At the PET-OMat-S (machine-learned potential) level, a neutral As-on-S antisite (site 2 of 2) in La8As3PS4 (R-3m) (32-atom cell, from the pure elements) shows a defect formation energy of 1.18 eV. At the DFT-HSE06 level, the neutral point defect V_{Pt} (site 4 of 4) in NbPt9Zn2 (P4/mmm, No. 123) (24-atom cell, from the pure elements) (remark: doubtful: it includes the strain energy of another functional's geometry) shows a defect formation energy of 2.01 eV.